First-principles data

DFT (LDA) gives Pd2GeSi in P21 a density of states within about 0.2 eV of the Fermi level of 0.293 states/eV per atom. DFT-PBEsol gives a (100) slab of Ni3Fe in #129 (4.9 Å film) a density of states within about 0.2 eV of the Fermi level of 1.721 states/eV per atom, a spin polarisation near the Fermi level of -77.74 % and a largest spin moment on one atom of 2.852 μB. r2SCAN+rVV10 gives Ti2Te2P in R-3m a density of states within about 0.2 eV of the Fermi level of 0.406 states/eV per atom. HSEsol gives a (101) slab of Ta4Mo in #139 (9.5 Å film) a density of states within about 0.2 eV of the Fermi level of 0.801 states/eV per atom. DFT-HSE06 gives a (11-20) slab of Sr6Pt2Pd in #162 (11.0 Å film) a density of states within about 0.2 eV of the Fermi level of 0.511 states/eV per atom. DFT-PBEsol predicts that Pd6SiSb2 in #189 has a density of states within about 0.2 eV of the Fermi level of 0.373 states/eV per atom, a shear modulus (Hill average) of 36.44 GPa, a Young's modulus (Hill average) of 101.5 GPa, an elastic constant C11 of 226.7 GPa, an elastic constant C12 of 145.3 GPa and an elastic constant C13 of 136.7 GPa. BEEF-vdW predicts that a (110) slab of MgRhCuSn in #216 (6.7 Å film) (remark: doubtful) has a density of states within about 0.2 eV of the Fermi level of 0.490 states/eV per atom. DFT-PBEsol gives V2Pt3Zn in P4/mmm a density of states within about 0.2 eV of the Fermi level of 0.591 states/eV per atom, a shear modulus (Hill average) of 121.2 GPa, a Young's modulus (Hill average) of 311.2 GPa, an elastic constant C11 of 492.2 GPa, an elastic constant C12 of 87.04 GPa and an elastic constant C13 of 164.0 GPa. BEEF-vdW predicts that a (100) thin film of Mo2RuNi (about 8 Å thick ({110} on the underlying tetragonal axes), with Ag for the outermost Ni) has a density of states within about 0.2 eV of the Fermi level of 1.031 states/eV per atom. optB88-vdW predicts that the (100) surface of BaAuIn2Ge in I4mm (7.0 Å film) has a density of states within about 0.2 eV of the Fermi level of 0.489 states/eV per atom. DFT (LDA) gives a (100) slab of Ta2NbGe2 in #127 (6.8 Å film) a density of states within about 0.2 eV of the Fermi level of 0.944 states/eV per atom. DFT (LDA) gives a (11-20) slab of Mg5Zn in #187 (9.4 Å film) (remark: doubtful) a density of states within about 0.2 eV of the Fermi level of 0.435 states/eV per atom. DFT-HSE06 predicts that the (110) surface of AgBi2F8 in C2/m (3.5 Å film) has a density of states within about 0.2 eV of the Fermi level of 0.347 states/eV per atom. DFT (LDA) gives the (100) surface of U2Co2Sn in P4/mbm (3.6 Å film) (remark: doubtful: the run may have ended in a false, metastable or unconverged electronic or spin state) a density of states within about 0.2 eV of the Fermi level of 4.118 states/eV per atom and a largest spin moment on one atom of 0.000 μB. DFT-r2SCAN predicts that a (001) thin film of MoSi2 (about 8 Å thick, with As for the outermost Si) has a density of states within about 0.2 eV of the Fermi level of 0.642 states/eV per atom. DFT-PBEsol predicts that a (110) slab of MgYAuAg in #216 (9.7 Å film) (remark: doubtful) has a density of states within about 0.2 eV of the Fermi level of 0.757 states/eV per atom. DFT-PBEsol predicts that the (010) surface of Hf2ZrIn3 in Cmmm (6.6 Å film) has a density of states within about 0.2 eV of the Fermi level of 1.052 states/eV per atom. MVS gives a (110) slab of FeN4 in #2 (7.1 Å film) a density of states within about 0.2 eV of the Fermi level of 0.366 states/eV per atom, a spin polarisation near the Fermi level of -40.02 % and a largest spin moment on one atom of 3.440 μB. DFT-r2SCAN gives a (101) slab of Ti3Cu2 in #139 (12.0 Å film) a density of states within about 0.2 eV of the Fermi level of 1.066 states/eV per atom. DFT (LDA) gives a (110) slab of ScHfZn2 in #225 (4.6 Å film) a density of states within about 0.2 eV of the Fermi level of 1.540 states/eV per atom. r2SCAN+rVV10 predicts that the (001) surface of Y4PdNi in C2/c (10.2 Å film) has a density of states within about 0.2 eV of the Fermi level of 1.060 states/eV per atom. vdW-DF-cx gives a (001) thin film of ZrWSi (about 8 Å thick (on the ordered crystal's own axes)) a density of states within about 0.2 eV of the Fermi level of 0.686 states/eV per atom. PBEsol+SOC gives a (110) thin film of Mg2AuAg (about 9 Å thick, with Cd for the outermost Ag) (remark: doubtful) a density of states within about 0.2 eV of the Fermi level of 0.316 states/eV per atom. v2-sregTM predicts that TiNi5Cu2 in #139 has a density of states within about 0.2 eV of the Fermi level of 0.703 states/eV per atom. BEEF-vdW gives Co2Pt6Ni in #69 a density of states within about 0.2 eV of the Fermi level of 0.948 states/eV per atom, a spin polarisation near the Fermi level of -53.89 % and a largest spin moment on one atom of 2.015 μB. rev-vdW-DF2 gives a (010) slab of ordered Zr0.5Ti0.5PtSi in #26 (14.9 Å film) a density of states within about 0.2 eV of the Fermi level of 0.583 states/eV per atom. DFT-PBEsol gives a (100) slab of SrMgZnGe2 in #119 (6.6 Å film) (remark: doubtful) a density of states within about 0.2 eV of the Fermi level of 0.480 states/eV per atom. DFT (LDA) predicts that V4MoMn5 in P4/mmm has a density of states within about 0.2 eV of the Fermi level of 0.544 states/eV per atom. DFT-r2SCAN gives a (010) slab of CaAg2ZnF8 in #12 (3.4 Å film) a density of states within about 0.2 eV of the Fermi level of 0.667 states/eV per atom. HISS predicts that a (311) slab of La3Sb in #221 (8.9 Å film) has a density of states within about 0.2 eV of the Fermi level of 0.940 states/eV per atom. DFT-PBEsol gives a (10-10) slab of Y3CoAl3Sn2 in #189 (18.6 Å film) a density of states within about 0.2 eV of the Fermi level of 0.430 states/eV per atom. DFT-PBEsol gives a (101) thin film of Ca4PtAu (about 12 Å thick ({111} on the underlying cubic axes)) a density of states within about 0.2 eV of the Fermi level of 0.351 states/eV per atom.